Simulation summary

- amorphous In-Ga-Zn oxide (In:Ga:Zn = 3:2:1), O atom (bonded to 2 Ga and 1 Zn; 3.72 Å from the defect) at an O vacancy (charge 0; the missing O was bonded to 1 In, 1 Ga and 2 Zn; nearest metals Ga at 1.7 Å, Zn at 2.0 Å, In at 2.4 Å, Zn at 2.5 Å and Ga at 3.2 Å): DFT-r2SCAN (remark: not checked against measurements; a learned potential made the glass; with the core hole its sign may differ) O 1s BE shift (initial state only) vs. mean O BE of the defect-free film 0.03 eV, initial-state O 1s core-level binding energy shift relative to the same atom in the defect-free structure -0.03 eV
- amorphous In-Zn oxide (In:Zn = 1:2), O atom (bonded to 1 In and 2 Zn; 3.86 Å from the defect) at interstitial H (charge -1; as a hydroxyl; nearest metals Zn at 2.3 Å, In at 2.4 Å, Zn at 2.5 Å, Zn at 2.6 Å and In at 3.1 Å): DFT-r2SCAN (remark: not checked against measurements; a learned potential made the glass; it may ionize in a larger cell; metals trap two of the electrons, and in HSE06 such forms are almost never as stable as charge +1; includes a lasting rearrangement of the glass; without the cell's charged background, about 0.2 eV higher per unit of positive charge; with the core hole its sign may differ) O 1s BE shift (initial state only) vs. mean O BE of the defect-free film -0.61 eV, initial-state O 1s core-level binding energy shift relative to the same atom in the defect-free structure -0.09 eV
- amorphous In-Ga-Zn-O (In:Ga:Zn = 2:3:1), O atom (bonded to 1 In and 2 Ga; 2.88 Å from the defect) at an O vacancy (charge +2; the missing O was bonded to 1 In, 1 Ga and 1 Zn; nearest metals Zn at 1.7 Å, Ga at 1.9 Å, In at 2.3 Å, Ga at 3.5 Å and Ga at 3.8 Å): DFT-r2SCAN (remark: not checked against measurements; a learned potential made the glass; without the cell's charged background, about 0.2 eV higher per unit of positive charge; with the core hole its sign may differ) O 1s BE shift (initial state only) vs. mean O BE of the defect-free film -0.18 eV, initial-state O 1s core-level binding energy shift relative to the same atom in the defect-free structure -0.04 eV
- amorphous In-Ga-Zn-O (In:Ga:Zn = 1:4:1), O atom (bonded to 1 In, 1 Ga and 1 Zn; 3.42 Å from the defect) at an O vacancy (charge +2; the missing O was bonded to 1 In, 1 Ga and 1 Zn; nearest metals Ga at 2.0 Å, Zn at 2.3 Å, In at 2.8 Å, Ga at 3.1 Å and Zn at 3.1 Å): DFT-r2SCAN (remark: not checked against measurements; a learned potential made the glass; includes a lasting rearrangement of the glass; without the cell's charged background, about 0.2 eV higher per unit of positive charge; with the core hole its sign may differ) O 1s BE shift (initial state only) vs. mean O BE of the defect-free film 0.32 eV, initial-state O 1s core-level binding energy shift relative to the same atom in the defect-free structure 0.34 eV
- gallium zinc oxide (amorphous, 2 Ga per 1 Zn), O atom (bonded to 3 Ga; 2.96 Å from the defect) at an O vacancy holding two H (charge +2; as one H on metal and a hydroxyl; the missing O was bonded to 2 Ga and 1 Zn; nearest metals Ga at 1.8 Å, Ga at 1.9 Å, Zn at 3.2 Å, Ga at 3.4 Å and Ga at 3.5 Å): DFT-r2SCAN (remark: not checked against measurements; a learned potential made the glass; without the cell's charged background, about 0.2 eV higher per unit of positive charge; with the core hole its sign may differ) O 1s BE shift (initial state only) vs. mean O BE of the defect-free film 0.53 eV, initial-state O 1s core-level binding energy shift relative to the same atom in the defect-free structure 0.12 eV
- amorphous In-Ga-Zn-O (In:Ga:Zn = 5:1:3), O atom (bonded to 1 In and 3 Zn; 3.32 Å from the defect) at an O vacancy holding one H (charge +1; as H on metal; the missing O was bonded to 2 In and 2 Zn; nearest metals Zn at 1.8 Å, In at 2.2 Å, In at 2.2 Å, Zn at 2.9 Å and Zn at 3.5 Å): DFT-r2SCAN (remark: not checked against measurements; a learned potential made the glass; without the cell's charged background, about 0.2 eV higher per unit of positive charge; with the core hole its sign may differ) O 1s BE shift (initial state only) vs. mean O BE of the defect-free film 0.00 eV, initial-state O 1s core-level binding energy shift relative to the same atom in the defect-free structure 0.03 eV
- indium gallium oxide (amorphous, 2 In per 1 Ga), O atom (bonded to 4 In; 3.62 Å from the defect) at interstitial H (charge +1; as a hydroxyl; nearest metals Ga at 2.4 Å, In at 2.6 Å, Ga at 2.9 Å, In at 2.9 Å and In at 3.1 Å): DFT-r2SCAN (remark: not checked against measurements; a learned potential made the glass; without the cell's charged background, about 0.2 eV higher per unit of positive charge; with the core hole its sign may differ) O 1s BE shift (initial state only) vs. mean O BE of the defect-free film 0.21 eV, initial-state O 1s core-level binding energy shift relative to the same atom in the defect-free structure 0.02 eV
- indium gallium oxide (amorphous, 3 In per 1 Ga), O atom (bonded to 4 In; to 3 In and 1 Ga without the defect; 3.07 Å from the defect) at an O vacancy with one H 2.3 Å away (charge -1; as H on metal; the missing O was bonded to 4 In; the metals nearest to the vacant site are Ga at 1.6 Å, In at 2.2 Å, In at 2.3 Å, In at 2.6 Å and In at 3.7 Å): DFT-r2SCAN (remark: not checked against measurements; a learned potential made the glass; it may ionize in a larger cell; metals trap two of the electrons, and in HSE06 such forms are almost never as stable as charge +1; without the cell's charged background, about 0.2 eV higher per unit of positive charge; with the core hole its sign may differ) O 1s BE shift (initial state only) vs. mean O BE of the defect-free film -0.17 eV, initial-state O 1s core-level binding energy shift relative to the same atom in the defect-free structure -0.20 eV
- amorphous Ga2O3, O atom (bonded to 3 Ga; 2.65 Å from the defect) at an O vacancy with one H 3.0 Å away (charge -1; as H on metal; the missing O was bonded to 3 Ga; the metals nearest to the vacant site are Ga at 1.0 Å, Ga at 1.8 Å, Ga at 2.5 Å, Ga at 3.0 Å and Ga at 3.2 Å): DFT-r2SCAN (remark: not checked against measurements; a learned potential made the glass; metals trap two of the electrons; includes a lasting rearrangement of the glass; without the cell's charged background, about 0.2 eV higher per unit of positive charge; with the core hole its sign may differ) O 1s BE shift (initial state only) vs. mean O BE of the defect-free film -0.88 eV, initial-state O 1s core-level binding energy shift relative to the same atom in the defect-free structure -0.28 eV
- amorphous In-Ga-Zn-O (In:Ga:Zn = 2:1:3), O atom (of a hydroxyl; neighbours Zn at 1.94 Å (which has 5 O), Zn at 1.97 Å (5 O); H at 0.966 Å; 0.97 Å from the defect) at interstitial H (charge -1; as a hydroxyl; nearest metals Zn at 2.3 Å, Zn at 2.4 Å, Ga at 2.7 Å, Zn at 2.9 Å and Ga at 3.0 Å): DFT-r2SCAN (remark: not checked against measurements; a learned potential made the glass; it may ionize in a larger cell; metals trap two of the electrons, and in HSE06 such forms are almost never as stable as charge +1; without the cell's charged background, about 0.2 eV higher per unit of positive charge; with the core hole its sign may differ) O 1s BE shift (initial state only) vs. mean O BE of the defect-free film -0.18 eV, initial-state O 1s core-level binding energy shift relative to the same atom in the defect-free structure -0.34 eV
- amorphous In-Ga-Zn-O (In:Ga:Zn = 4:1:1), O atom (bonded to 2 In and 1 Ga; 3.40 Å from the defect) at an O vacancy holding one H (charge +1; as H on metal; the missing O was bonded to 2 In, 1 Ga and 1 Zn; nearest metals Ga at 1.6 Å, Zn at 2.1 Å, In at 2.4 Å, In at 2.5 Å and Ga at 3.2 Å): DFT-r2SCAN (remark: not checked against measurements; a learned potential made the glass; without the cell's charged background, about 0.2 eV higher per unit of positive charge; with the core hole its sign may differ) O 1s BE shift (initial state only) vs. mean O BE of the defect-free film -0.09 eV, initial-state O 1s core-level binding energy shift relative to the same atom in the defect-free structure -0.01 eV
- amorphous In-Ga-Zn oxide (In:Ga:Zn = 1:1:2), O atom (bonded to 3 Zn; to 1 In and 3 Zn without the defect; 2.07 Å from the defect) at an O vacancy (charge +2; the missing O was bonded to 4 Zn; nearest metals Zn at 2.2 Å, Zn at 2.5 Å, Zn at 2.6 Å, Ga at 3.3 Å and Ga at 3.6 Å): DFT-r2SCAN (remark: not checked against measurements; a learned potential made the glass; without the cell's charged background, about 0.2 eV higher per unit of positive charge; with the core hole its sign may differ) O 1s BE shift (initial state only) vs. mean O BE of the defect-free film -0.08 eV, initial-state O 1s core-level binding energy shift relative to the same atom in the defect-free structure 0.21 eV
- amorphous InGaZnO<sub>4</sub> quenched at 270 K/ps, O atom (bonded to 1 In, 1 Ga and 1 Zn; to 2 In, 1 Ga and 1 Zn without the defect; 3.02 Å from the defect) at an O vacancy with one H 4.6 Å away (charge +1; as H on metal; the missing O was bonded to 1 In and 3 Zn; the metals nearest to the vacant site are Zn at 1.9 Å, Zn at 2.3 Å, In at 2.6 Å, Zn at 2.9 Å and Ga at 3.2 Å): DFT-r2SCAN (remark: not checked against measurements; a learned potential made the glass; includes a lasting rearrangement of the glass; without the cell's charged background, about 0.2 eV higher per unit of positive charge; with the core hole its sign may differ) O 1s BE shift (initial state only) vs. mean O BE of the defect-free film -0.04 eV, initial-state O 1s core-level binding energy shift relative to the same atom in the defect-free structure -0.19 eV
- indium gallium oxide (amorphous, 1 In per 5 Ga), O atom (bonded to 3 Ga; 2.39 Å from the defect) at an O vacancy holding one H (charge -1; as H on metal; the missing O was bonded to 1 In and 2 Ga; nearest metals Ga at 1.6 Å, Ga at 2.0 Å, In at 2.2 Å, Ga at 3.3 Å and Ga at 3.3 Å): DFT-r2SCAN (remark: not checked against measurements; a learned potential made the glass; metals trap two of the electrons, and in HSE06 such forms are almost never as stable as charge +1; without the cell's charged background, about 0.2 eV higher per unit of positive charge; with the core hole its sign may differ) O 1s BE shift (initial state only) vs. mean O BE of the defect-free film 0.18 eV, initial-state O 1s core-level binding energy shift relative to the same atom in the defect-free structure -0.07 eV
- amorphous In-Ga-Zn-O (In:Ga:Zn = 1:2:1), O atom (bonded to 2 Ga and 1 Zn; 2.76 Å from the defect) at interstitial H (charge -1; as a hydroxyl; nearest metals Zn at 2.5 Å, Ga at 2.5 Å, Ga at 2.6 Å, Zn at 2.9 Å and Ga at 3.1 Å): DFT-r2SCAN (remark: not checked against measurements; a learned potential made the glass; it may ionize in a larger cell; metals trap two of the electrons, and in HSE06 such forms are almost never as stable as charge +1; includes a lasting rearrangement of the glass; without the cell's charged background, about 0.2 eV higher per unit of positive charge; with the core hole its sign may differ) O 1s BE shift (initial state only) vs. mean O BE of the defect-free film -0.23 eV, initial-state O 1s core-level binding energy shift relative to the same atom in the defect-free structure -0.23 eV
- indium gallium oxide (amorphous, 1 In per 2 Ga), O atom (bonded to 3 Ga; 3.66 Å from the defect) at an O vacancy (charge +2; the missing O was bonded to 1 In and 2 Ga; nearest metals Ga at 2.1 Å, In at 2.1 Å, Ga at 2.2 Å, Ga at 2.6 Å and Ga at 3.4 Å): DFT-r2SCAN (remark: not checked against measurements; a learned potential made the glass; without the cell's charged background, about 0.2 eV higher per unit of positive charge; with the core hole its sign may differ) O 1s BE shift (initial state only) vs. mean O BE of the defect-free film 0.47 eV, initial-state O 1s core-level binding energy shift relative to the same atom in the defect-free structure 0.00 eV
- indium zinc oxide (amorphous, 1 In per 1 Zn), O atom (bonded to 2 In and 2 Zn; 3.02 Å from the defect) at an O vacancy with one H 4.6 Å away (charge -1; as H on metal; the missing O was bonded to 3 In and 1 Zn; the metals nearest to the vacant site are In at 1.7 Å, In at 2.3 Å, In at 2.5 Å, In at 2.5 Å and Zn at 3.5 Å): DFT-r2SCAN (remark: not checked against measurements; a learned potential made the glass; it may ionize in a larger cell; metals trap two of the electrons, and in HSE06 such forms are almost never as stable as charge +1; without the cell's charged background, about 0.2 eV higher per unit of positive charge; with the core hole its sign may differ) O 1s BE shift (initial state only) vs. mean O BE of the defect-free film 0.41 eV, initial-state O 1s core-level binding energy shift relative to the same atom in the defect-free structure 0.35 eV
- amorphous In<sub>2</sub>O<sub>3</sub>, O atom (bonded to 4 In; to 3 In without the defect; 2.53 Å from the defect) at interstitial H (charge -1; as H on metal; nearest metals In at 1.7 Å, In at 3.1 Å, In at 3.1 Å, In at 3.2 Å and In at 3.5 Å): DFT-r2SCAN (remark: not checked against measurements; a learned potential made the glass; usually not the lowest form at this charge; includes a lasting rearrangement of the glass; without the cell's charged background, about 0.2 eV higher per unit of positive charge; with the core hole its sign may differ) O 1s BE shift (initial state only) vs. mean O BE of the defect-free film 0.06 eV, initial-state O 1s core-level binding energy shift relative to the same atom in the defect-free structure 0.06 eV
- indium gallium oxide (amorphous, 1 In per 1 Ga), O atom (of a hydroxyl; neighbours Ga at 1.89 Å (which has 4 O), In at 2.16 Å (5 O), In at 2.61 Å (6 O); H at 1.040 Å; 1.04 Å from the defect) at interstitial H (charge +1; as a hydroxyl; nearest metals Ga at 2.4 Å, Ga at 2.7 Å, In at 2.8 Å, In at 2.8 Å and In at 2.8 Å): DFT-r2SCAN (remark: not checked against measurements; a learned potential made the glass; without the cell's charged background, about 0.2 eV higher per unit of positive charge; with the core hole its sign may differ) O 1s BE shift (initial state only) vs. mean O BE of the defect-free film 1.09 eV, initial-state O 1s core-level binding energy shift relative to the same atom in the defect-free structure 1.22 eV
- amorphous Ga-Zn oxide (Ga:Zn = 1:5), O atom (bonded to 4 Zn; 3.77 Å from the defect) at an O vacancy (charge +2; the missing O was bonded to 4 Zn; nearest metals Zn at 2.0 Å, Zn at 2.2 Å, Zn at 2.6 Å, Zn at 2.9 Å and Zn at 3.3 Å): DFT-r2SCAN (remark: not checked against measurements; a learned potential made the glass; without the cell's charged background, about 0.2 eV higher per unit of positive charge; with the core hole its sign may differ) O 1s BE shift (initial state only) vs. mean O BE of the defect-free film 0.10 eV, initial-state O 1s core-level binding energy shift relative to the same atom in the defect-free structure 0.19 eV
- indium zinc oxide (amorphous, 2 In per 1 Zn), O atom (of a hydroxyl; neighbours Zn at 1.98 Å (which has 5 O), Zn at 2.19 Å (5 O), In at 2.28 Å (4 O); H at 0.976 Å; 0.98 Å from the defect) at interstitial H (charge -1; as a hydroxyl; nearest metals Zn at 2.5 Å, Zn at 2.7 Å, In at 2.7 Å, In at 3.0 Å and In at 3.0 Å): DFT-r2SCAN (remark: not checked against measurements; a learned potential made the glass; the structure isn't a minimum in HSE06; it may ionize in a larger cell; metals trap two of the electrons, and in HSE06 such forms are almost never as stable as charge +1; includes a lasting rearrangement of the glass; without the cell's charged background, about 0.2 eV higher per unit of positive charge; with the core hole its sign may differ) O 1s BE shift (initial state only) vs. mean O BE of the defect-free film 0.14 eV, initial-state O 1s core-level binding energy shift relative to the same atom in the defect-free structure 0.29 eV
- indium zinc oxide (amorphous, 5 In per 1 Zn), O atom (bonded to 4 In; 3.03 Å from the defect) at an O vacancy (charge 0; the missing O was bonded to 2 In and 1 Zn; nearest metals Zn at 1.7 Å, In at 2.1 Å, In at 2.5 Å, Zn at 2.7 Å and In at 3.0 Å): DFT-r2SCAN (remark: not checked against measurements; a learned potential made the glass; it may ionize in a larger cell; with the core hole its sign may differ) O 1s BE shift (initial state only) vs. mean O BE of the defect-free film -0.21 eV, initial-state O 1s core-level binding energy shift relative to the same atom in the defect-free structure 0.05 eV
- amorphous In-Ga-Zn-O (In:Ga:Zn = 5:1:6), O atom (bonded to 2 In and 2 Zn; 2.95 Å from the defect) at interstitial H (charge -1; as H on metal; nearest metals Zn at 1.7 Å, Zn at 1.8 Å, Zn at 2.9 Å, Zn at 2.9 Å and In at 3.1 Å): DFT-r2SCAN (remark: not checked against measurements; a learned potential made the glass; usually not the lowest form at this charge; without the cell's charged background, about 0.2 eV higher per unit of positive charge; with the core hole its sign may differ) O 1s BE shift (initial state only) vs. mean O BE of the defect-free film -0.27 eV, initial-state O 1s core-level binding energy shift relative to the same atom in the defect-free structure -0.17 eV
- indium zinc oxide (amorphous, 1 In per 5 Zn), O atom (bonded to 1 In and 3 Zn; 2.87 Å from the defect) at an O vacancy with one H 2.6 Å away (charge +1; as H on metal; the missing O was bonded to 1 In and 3 Zn; the metals nearest to the vacant site are Zn at 2.4 Å, Zn at 2.6 Å, Zn at 2.7 Å, In at 2.9 Å and Zn at 3.1 Å): DFT-r2SCAN (remark: not checked against measurements; a learned potential made the glass; includes a lasting rearrangement of the glass; without the cell's charged background, about 0.2 eV higher per unit of positive charge; with the core hole its sign may differ) O 1s BE shift (initial state only) vs. mean O BE of the defect-free film -0.25 eV, initial-state O 1s core-level binding energy shift relative to the same atom in the defect-free structure -0.25 eV
- amorphous In-Ga-Zn-O (In:Ga:Zn = 3:1:1), O atom (bonded to 1 In and 2 Zn; 2.89 Å from the defect) at interstitial H (charge -1; as H on metal; nearest metals In at 1.8 Å, In at 2.0 Å, Ga at 3.2 Å, Zn at 3.3 Å and Ga at 3.5 Å): DFT-r2SCAN (remark: not checked against measurements; a learned potential made the glass; usually not the lowest form at this charge; without the cell's charged background, about 0.2 eV higher per unit of positive charge; with the core hole its sign may differ) O 1s BE shift (initial state only) vs. mean O BE of the defect-free film -0.38 eV, initial-state O 1s core-level binding energy shift relative to the same atom in the defect-free structure -0.21 eV
- gallium zinc oxide (amorphous, 1 Ga per 2 Zn), O atom (bonded to 4 Zn; 3.95 Å from the defect) at interstitial H (charge -1; as a hydroxyl; nearest metals Ga at 2.3 Å, Zn at 2.4 Å, Ga at 2.6 Å, Ga at 2.7 Å and Zn at 2.8 Å): DFT-r2SCAN (remark: not checked against measurements; a learned potential made the glass; it may ionize in a larger cell; metals trap two of the electrons, and in HSE06 such forms are almost never as stable as charge +1; without the cell's charged background, about 0.2 eV higher per unit of positive charge; with the core hole its sign may differ) O 1s BE shift (initial state only) vs. mean O BE of the defect-free film -0.15 eV, initial-state O 1s core-level binding energy shift relative to the same atom in the defect-free structure 0.08 eV